Computed values

Q: What does RPBE on rescaled r2SCAN geometries give for CoSi2 (Fm-3m) (remark: not checked against measurements)?
A: The bulk ballistic conductance per unit area along [1-21] at 300 K is 0.798 ×10¹⁵ S/m².

Q: What does RPBE on rescaled PBEsol geometries give for Pt (Fm-3m) (remark: not checked against measurements)?
A: The bulk ballistic conductance per unit area along [1-21] at 300 K is 2.04 ×10¹⁵ S/m².

Q: What does DFT (r2SCAN) give for TaN (P-6m2) (remark: not checked against measurements)?
A: The bulk ballistic conductance per unit area along [0001] at 300 K is 0.0236 ×10¹⁵ S/m².

Q: What does RPBE on rescaled r2SCAN geometries give for RuAl (Pm-3m) (remark: not checked against measurements)?
A: The bulk ballistic conductance per unit area along [010] at 300 K is 1.24 ×10¹⁵ S/m².

Q: What does PBEsol + non-self-consistent spin-orbit coupling on rescaled r2SCAN geometries give for Mo (Im-3m) (remark: not checked against measurements)?
A: The bulk ballistic conductance per unit area along [001] at 300 K is 1.30 ×10¹⁵ S/m².

Q: What does PBEsol on rescaled r2SCAN geometries give for Al (Fm-3m) (remark: not checked against measurements)?
A: The bulk ballistic conductance per unit area along [011] at 300 K is 1.46 ×10¹⁵ S/m².

Q: What does PBEsol on rescaled r2SCAN geometries give for NiSi2 (Fm-3m) (remark: not checked against measurements)?
A: The bulk ballistic conductance per unit area along [011] at 300 K is 0.584 ×10¹⁵ S/m².

Q: What does DFT (r2SCAN) give for ScAl3 (Pm-3m) (remark: not checked against measurements)?
A: The bulk ballistic conductance per unit area along [111] at 300 K is 0.546 ×10¹⁵ S/m².